Calculated properties

MgPd2Zn (I4/mmm), neutral N in an interstitial position, 32 atoms per supercell by HSE → electronic density of states near the Fermi level (within about 0.4 eV) 0.196 states/eV per atom
Sc3BiTe2(001) surface (Immm), 12.4 Å thick film by PET-OMat-S (machine-learned potential) → surface energy 0.57 J/m²
Hf5Cr3Zn4N4 (Cm) by GGA-PBEsol (remark: doubtful: the cells may differ in a second way, such as a distortion that only some of them made, so their differences needn't come from the stated change) → cell volume per atom 13.3 A^3/atom
FePdNi4 (C2/m), (100) surface, 11.3 Å film by r²SCAN → work function 4.42 eV
LiBa3Nb2O9 (P-3m1), neutral He in an interstitial position, 30-atom cell, chemical potentials of the pure elements by r²SCAN (remark: doubtful: the cells may differ in a second way, such as a distortion that only some of them made, so their differences needn't come from the stated change) → defect formation enthalpy ΔHf -0.06 eV
Hf4NiSn (P4/mcc), Sn-site Ge, on 1 of 4 sublattice sites by GGA-PBEsol → substitution energy -1.01 eV
Al2TaNbO8 (C2), neutral Ta antisite on the Al site (site 1 of 2), 24 atoms per supercell by r²SCAN (remark: doubtful: the moment doesn't fit the electron count, so bands are partly filled on this k-mesh) → M_tot per cell 0.927 μ_B, maximum local spin moment 0.698 μ_B
Hf4VC5, slab cut parallel to the (001) plane, ~11 Å slab cut parallel to {100} of the cubic parent structure, with Si occupying the outermost C sites by rev-vdW-DF2 → work function 4.46 eV
Tl2ZrF6 (P-3m1), Cd substituting for Tl, 1 in 6 by HSE12s → calculated widest DOS gap near the Fermi level EF 3.022 eV, calculated HOMO-LUMO gap 1.763 eV, M_tot per cell 1 μ_B, maximum local spin moment 0.403 μ_B
Cu2ZnSiS4 (Pc), Ag substituting for Zn, 1 in 4 by r²SCAN → a 6.153 angstrom, b lattice parameter 6.408 angstrom, cell parameter along the c axis 9.601 angstrom, mean dopant-site bond length (CN = 4) 2.479 angstrom, volume change per atom 1.178 %
TiHfCN (P4/mmm) by r²SCAN → a 3.127 angstrom, cell parameter along the c axis 4.481 angstrom
trirutile Ta2VO6, O-site C (site 1 of 2), on 1 of 24 sublattice sites by r2SCAN+rVV10 (remark: not the ground state) → M_tot per cell 10 μ_B, maximum local spin moment 2.085 μ_B